crystal	space group	method	calculated band gap [eV]
SnWS2Te2	P3m1, trigonal	HSE06 hybrid DFT	0.00